First-principles data

TiFePt2 [I4/mmm]; PET-OMat-S (machine-learned potential); lowest Γ-point phonon frequency excluding acoustic modes (imaginary reported as negative): 94.19 1/cm